Compound	Symmetry	Method	Real relative permittivity (n² − k²) at 633 nm	Imaginary part of the dielectric function at 633 nm
MgPd2Ag	P4/mmm	r2SCAN	-4.7	19
Sr5InAl5	P-6m2	r2SCAN	-0.54	17
ScPd6Pb	P4/mmm	r2SCAN	4.8	30
Zr2TiPdN	P4/mmm	r2SCAN	1.0	17
LaPdAg2	Cmcm	r2SCAN	-3.9	14
Ti4TaIn3	I4/mmm	r2SCAN	0.67	27
Sr12Ag6Al	Im-3	r2SCAN	-6.3	11
ScZrCu	Fmmm	r2SCAN	-14	22
HgCdTeS	R3m	r²SCAN+rVV10	10	2.9
Ta5B2As	I4/mcm	r2SCAN	3.3	22
Sr4MgZn	P4/mmm	r2SCAN	-8.5	5.9
SrPd2	P6_3/mmc	r2SCAN	0.84	18
Y4RhSe2S	P2/m	r2SCAN	6.4	4.1
BiSnSe3	P2_1/m	r²SCAN+rVV10	12	8.8
fcc lead	-	r2SCAN	-12	29
V3GaN	Pm-3m	r2SCAN	6.8	22